| formula | symmetry | case | method | remark | result | measured |
|---|---|---|---|---|---|---|
| Ni$_{4}$CuAuIn$_{6}$ | No. 71 | - | DFT (LDA) | doubtful: the average over energy may be far from the value at the Fermi level itself, and can even change the other way | average DOS within approximately ±0.4 eV of the Fermi level 0.482 states/eV per atom | - |
| NbSnS$_{4}$ | No. 10 | - | PBE+D3(BJ) | - | cell volume per atom 21.0 Å³ per atom | - |
| InSn | C2/m | (010) surface, 6.8 Å film | DFT-PBE | - | average DOS within approximately ±0.2 eV of the Fermi level 0.481 states/eV per atom | - |
| InGaSb$_{2}$ (010) surface | No. 8 | 8.6 Å thick film | PBE+D4 | - | WF 4.36 eV | - |
| low cristobalite (SiO$_{2}$) | - | (001)-oriented surface, 8.8 Å thick film | DFT-PBE | - | electron affinity χ 4.40 eV | SiO2 (amorphous): electron affinity 0.9 eV (298 K) |
| E-phase TiNiSi (010) surface | - | 3.6 Å thick film | DFT (LDA) | - | WF 4.62 eV | - |
| InAlO3 | R3c | Ge substituting for In, 1 in 8 | DFT (LDA) | - | theoretical widest gap in the density of states around E$_{F}$ 2.307 eV; theoretical ε(lowest unoccupied) − ε(highest occupied) 0.000 eV | - |
| chalcopyrite CuInTe$_{2}$ (110) surface | - | 4.3 Å thick film | DFT-HSE06 | - | theoretical minimum vertical band gap 1.857 eV | bulk CuInTe2 (chalcopyrite, I-42d): band gap 0.95 eV (298 K) |
| Zn$_{3}$STe$_{2}$ | No. 8 | - | GLLB-SC | - | m$_{h}$* (harmonic average over directions) 0.241 m₀ | - |
| Ga$_{2}$PBi (11$\bar{2}$0) surface | No. 160 | 8.4 Å thick film | AM05 | doubtful: it includes the strain energy of another functional's geometry | surface energy per unit area 0.35 J/m^2 | - |
| Ga$_{2}$PAs (11$\bar{2}$0) surface | No. 156 | 7.8 Å thick film | SevenNet-0 (machine-learned potential) | - | surface energy per unit area 0.57 J/m^2 | - |
| B1 CdO (001) surface | - | 7.2 Å thick film | DFT-PBE | doubtful | WF 4.95 eV | - |